{"formula": "4H-silicon carbide", "sg": "#186", "case": "Mg_Si–Hᵢ, 4H polytype, charge -1, on the Si site with 4 C at 1.88 to 1.89 Å, atom: Mg with 1 H at 1.73 Å and 4 C at 2.00 to 2.55 Å, part of the defect", "xc": "r2SCAN", "Bader charge of Mg (ground state) [e]": 1.56}
{"formula": "clean MgO(100)", "case": "surface Mg atom (bonded to 5 O, and to Cl of the adsorbate; 0.1 Å above the adsorbate-free surface's top heavy atom) beside intact adsorbed AlMe2Cl, coverage = 0.71/nm2", "xc": "r2SCAN on r2SCAN+rVV10 geometries", "Bader charge of Mg (ground state) [e]": 1.68, "Bader charge of Mg (with the core hole, counting its charge) [e]": 2.27}